Simulation summary

Calculations on the (0001) surface plane of ε-Ni3N (spin polarisation off) with r²SCAN yield a WF of 5.40 eV.

With GGA-PBEsol, we obtain for the (110) surface of TiCoRuAl (F-43m) (no spin) a WF of 4.59 eV.

With r²SCAN, we obtain for the (100) surface plane of GeAs (Pbam, orthorhombic) a WF of 4.92 eV.

With r²SCAN, we obtain for the (013) surface of Zr6ON2 (Pnnm) a WF of 3.40 eV.

With r²SCAN, we obtain for the (121) surface plane of Be8Si3 (Ibam, orthorhombic) a WF of 4.58 eV.

Calculations on the (111) surface plane of TiNbRu2 (Fm-3m, cubic) with r²SCAN yield a WF of 3.70 eV.

With r2SCAN+rVV10, we obtain for the (170) surface plane of ZrNiAl2 (Cmcm, orthorhombic) (spin polarisation off) a WF of 3.74 eV.

Calculations on the (100) surface plane of Zr2SiN4 (Fd-3m, cubic) with r²SCAN yield a WF of 4.67 eV.

With r2SCAN+rVV10, we obtain for the (01-13) surface plane of Na2Ca2N (P-3m1, trigonal) a WF of 2.72 eV.

With r2SCAN+rVV10, we obtain for the (0001) surface plane of KAu11Ga20 (P-3m1, trigonal) a WF of 1.61 eV.

With r²SCAN, we obtain for the (112) surface plane of Ta5Al3 (P-4m2, tetragonal) a WF of 4.69 eV.

With r2SCAN+rVV10, we obtain for the (001) surface plane of ZrTl3 (I4/mmm, tetragonal) a WF of 4.09 eV.